Computed values

Compound; Symmetry; Case; Functional; Remark; Result
wurtzite ZnS with Cd on 4.17% of the cation sites; -; stress-free, one quasi-random Zn46Cd2S48 cell; r2SCAN+rVV10; -; "mass per unit volume 4.215 g/cc; effective polar phonon wavenumber perpendicular to c 278 1/cm; effective frequency of polar phonons polarized along c 275 1/cm"
solid Tl4(OtBu)4; -; molecular solid, P-43n, 8 f.u. per primitive cell; rev-vdW-DF2; -; "volumetric mass density 2.909 g/cc; lattice constant 17.178 Å"
NiSi; #62; V randomly substituted for Ni, 24% of Ni sites or 12.0 defects per 100 total sites, initial magnetic moments parallel; PBEsol; a cell changed shape, which a film might not allow; "mass per unit volume 5.76 g/cc; volume change relative to the perfect crystal with the same number of lattice sites (uncertainty at least 0.5 percentage points) 3.5 %"
Sn-doped polar orthorhombic ZrO2 (Pca2₁) with Sn on 6.25% of cation sites; -; (001) film, -2% biaxial strain, one Zr30Sn2O64 SQS; r2SCAN+rVV10; -; "mass per unit volume 6.291 g/cc; effective frequency of the polar lattice vibrations 324 1/cm"
Be-Zr co-doped wurtzite GaN with 25% Be and 25% Zr on the cation sites; -; zero pressure, one Ga24Be12Zr12N48 SQS; r2SCAN+rVV10; -; "mass per unit volume 5.422 g/cc; effective polar phonon wavenumber perpendicular to c 509 1/cm; effective frequency of polar phonons polarized along c 388 1/cm"
solid V(C11H16N)2 (C11H16N has SMILES CN1CCC(c2ccc[cH-]2)CC1); -; molecular solid, P-1, 2 f.u. per primitive cell; rev-vdW-DF2; -; volumetric mass density 1.309 g/cc
TiN; #225; randomly distributed substitutional Ta on Ti sites, 12.0 defects per 100 lattice sites, i.e. 24% of the Ti sublattice; PBEsol; -; "mass per unit volume 8.08 g/cc; volume change relative to the perfect crystal with the same number of lattice sites (uncertainty at least 0.5 percentage points) 3.3 %"
NiSi2; Fm-3m; randomly placed Pt atoms on Ni sites, 2.9 per 100 lattice sites, or 9% of the Ni sites; PBEsol; -; "mass per unit volume 5.27 g/cc; volume change relative to the perfect crystal with the same number of lattice sites (uncertainty at least 0.5 percentage points) 1.9 %"
CuAl2; #140; randomly distributed substitutional Hf on Al sites, 2.9 defects per 100 lattice sites, i.e. 4% of the Al sublattice; PBEsol; many defects may have changed form on relaxing; "mass per unit volume 4.95 g/cc; volume change relative to the perfect crystal with the same number of lattice sites (uncertainty at least 0.5 percentage points) 0.8 %"
solid Fe(C17H29)(P5) (C17H29 has SMILES CC(C)(C)c1cc(C(C)(C)C)[c-](C(C)(C)C)c1); -; molecular solid, P21/c, 4 f.u. per primitive cell; rev-vdW-DF2; -; "volumetric mass density 1.425 g/cc; unique-axis cell parameter 25.347 angstrom"
HfN; Fm-3m; randomly placed F atoms on N sites, 12.0 per 100 lattice sites, or 24% of the N sites; PBEsol; "the lattice partly rebuilt itself on relaxing; a cell changed shape, which a film might not allow"; "mass per unit volume 13.3 g/cc; volume change relative to the perfect crystal with the same number of lattice sites (uncertainty at least 0.5 percentage points) 7.2 %"
Ru; #194; randomly distributed substitutional I on Ru sites, defect-to-lattice-site ratio 6.2:100; PBEsol; -; "mass per unit volume 12.4 g/cc; volume change relative to the perfect crystal with the same number of lattice sites (uncertainty at least 0.5 percentage points) 3.6 %"
dual cation-doped m-HfO2 (P21/c) with Y on 12.5% and Ge on 6.25% of cation sites and charge-compensating vacancies on 3.12% of O sites; -; zero pressure, one Hf26Y4Ge2O62 SQS; r2SCAN+rVV10; -; "mass per unit volume 9.187 g/cc; effective frequency of the polar lattice vibrations 338 1/cm"
Al3Sc; Pm-3m; randomly placed Zr atoms on Sc sites, 12.0 per 100 lattice sites, or 48% of the Sc sites; PBEsol; -; "mass per unit volume 3.64 g/cc; volume change relative to the perfect crystal with the same number of lattice sites (uncertainty at least 0.5 percentage points) -0.3 %"
solid Ru(C17H29)(CO)2H (C17H29 has SMILES CC(C)c1c[c-](C(C)C)c(C(C)C)c1C(C)C); -; molecular crystal, sp. gr. C2/c, Z_prim = 4, one ordered configuration of the disordered crystal; rev-vdW-DF2; -; "volumetric mass density 1.404 g/cc; unique-axis cell parameter 15.895 angstrom; lowest optical phonon frequency at Γ 32 1/cm"